Calculated properties

[RPBE on r2SCAN geometries] Si2N2O, Si primary knock-on atom (PKA), sinoite structure with axes ordered c < b < a, struck atom with 3 N and 1 O neighbours, 200-atom supercell at 0 K, kicked along [-0.25 0.69 1], 46° from pointing at a bonded neighbour, on a path that misses the O atom 3.3 Å ahead by 0.5 Å, one trajectory after a 46.9 eV recoil (remark: not checked against measurements): stored energy E_stored of the displacement damage after structural relaxation = 7.54 eV